DFT results

With HSE06, we obtain for RuIn₃ (space group P4₂/mnm, no. 136) a computed VBM–CBM gap of 0.58 eV.